Computed values

Zr2GeSiO8 (I-4), -3.6% strain applied along the [001] axis by DFT-PBEsol (remark: doubtful) → direction-averaged hole mass mh (harmonic mean) 2.342 mₑ
Ca3AsSb (Pmm2), ε_biax = -1% in the (001) plane by DFT-PBE (remark: doubtful) → direction-averaged hole mass mh (harmonic mean) 0.646 mₑ
In3Ga5Se6S2 (P3m1), ε_biax = +1% in the (0001) plane by rev-vdW-DF2 → direction-averaged hole mass mh (harmonic mean) 0.157 mₑ, strain-induced change in total energy 1.395 meV atom⁻¹, ⟨σ∥⟩ (tension positive) 0.924 GPa
MnCl2 (C2/m) by DFT (LDA) (remark: doubtful) → direction-averaged hole mass mh (harmonic mean) 1.925 mₑ
Ga3AlAs3Sb (Pmm2) by r2SCAN+D3(BJ) → direction-averaged hole mass mh (harmonic mean) 0.151 mₑ
Ti2N2O (Cmc2_1) by DFT-PBE (remark: doubtful) → direction-averaged hole mass mh (harmonic mean) 2.056 mₑ
Ga2AlN3 (P3m1), shear strain of +6.75% between the [1-100] and [0001] directions by DFT (LDA) → direction-averaged hole mass mh (harmonic mean) 0.458 mₑ
Ca5As3H (P63/mcm), -1% biaxial strain in the (0001) plane by DFT-PBEsol → direction-averaged hole mass mh (harmonic mean) 0.163 mₑ, strain-induced change in total energy 2.174 meV atom⁻¹, ⟨σ∥⟩ (tension positive) -1.518 GPa
Sc5AlN6 (P-6m2) by DFT-PBE → direction-averaged hole mass mh (harmonic mean) 0.368 mₑ
alumotantite (AlTaO4), ε_biax = +1% in the (001) plane by DFT (LDA) → direction-averaged hole mass mh (harmonic mean) 1.429 mₑ
BaCaTi2O6 (Pm) by DFT-PBEsol → direction-averaged hole mass mh (harmonic mean) 1.198 mₑ
Cd2Sc2InGaO8 (C2/m), ε_biax = -1% in the (010) plane by DFT-PBE (remark: doubtful) → direction-averaged hole mass mh (harmonic mean) 1.510 mₑ
Sr2HfZrO6 (I4/m), ε_biax = +1.6% in the (001) plane by DFT (LDA) (remark: doubtful) → direction-averaged hole mass mh (harmonic mean) 2.342 mₑ
In2GaAlP4 (P-4m2), ε_biax = +0.5% in the (001) plane by DFT-r2SCAN → direction-averaged hole mass mh (harmonic mean) 0.243 mₑ, strain-induced change in total energy 0.376 meV atom⁻¹, ⟨σ∥⟩ (tension positive) 0.563 GPa
ZrSi3C4 (P3m1) by DFT-PBEsol → direction-averaged hole mass mh (harmonic mean) 0.434 mₑ
berlinite (AlPO4) (P3_121) by DFT (LDA) (remark: doubtful) → direction-averaged hole mass mh (harmonic mean) 3.866 mₑ